At the PBE+D3(BJ) level, a two-dimensional structure of antimony trisulfide (Sb₂S₃) shows an electron affinity of 5.07 eV. According to SCAN, a two-dimensional structure of Ga₄Te₂SeS (-1.2% biaxial strain in its plane) (remark: doubtful) has an electron affinity of 3.64 eV.